{"formula": "F4KLiPb", "sg": "P21/m, no. 11", "xc": "r²SCAN shifted to the HSE06 gap + spin-orbit coupling", "onset of direct absorption at 1 per μm [eV]": 5.36, "calculated onset above band gap [eV]": 0.02, "onset of direct absorption at 10 per μm [eV]": 5.40, "direct absorption at 589 nm [per μm]": 0.00, "efficiency of an ideal solar cell 0.5 μm thick by direct absorption [%]": 0.0}
{"formula": "Ag2Ga2GeO6", "sg": "C2/m, no. 12", "xc": "r2SCAN", "nearest neighbours (Ge–O) [Å]": 1.87, "nearest neighbours (Ga–O) [Å]": 1.96, "nearest neighbours (Ag–O) [Å]": 2.11}
{"formula": "AlLa2Ru2", "sg": "C2/c, no. 15", "xc": "r2SCAN", "nearest neighbours (Ru–Al) [Å]": 2.58, "nearest neighbours (La–Ru) [Å]": 2.59}
{"formula": "BaLa2O7Te", "sg": "P21/c, no. 14", "xc": "r2SCAN", "elastic constant (C46) [GPa]": -0.8}
{"formula": "Bi2LaRb3S6", "sg": "C2/m, no. 12", "xc": "r²SCAN+rVV10", "nearest neighbours (Bi–S) [Å]": 2.85, "nearest neighbours (La–S) [Å]": 2.90, "nearest neighbours (Rb–S) [Å]": 3.29}
{"formula": "InRuY4", "sg": "F-43m, no. 216", "xc": "r2SCAN", "electrons per atom (filled shells, Y 4d)": 2.0, "band centre from the Fermi level (filled shells, Y 4d) [eV]": -1.42, "electrons per atom (filled shells, Ru 4d)": 7.6, "band centre from the Fermi level (filled shells, Ru 4d) [eV]": -1.87, "electrons per atom (filled shells, In 5s)": 1.1, "band centre from the Fermi level (filled shells, In 5s) [eV]": -5.65}
{"formula": "AlCl4Sb2Se2", "sg": "P-1, no. 2", "xc": "r²SCAN+rVV10", "electron mass (at 10° from [01−1]) [m_e]": 1.1, "electron mass (at 16° from [011]) [m_e]": 1.3, "electron mass (at 9° from a) [m_e]": 2.4}
{"formula": "La6NbO12", "sg": "R-3, no. 148", "xc": "r2SCAN", "nearest neighbours (Nb–O) [Å]": 2.02, "nearest neighbours (La–O) [Å]": 2.34}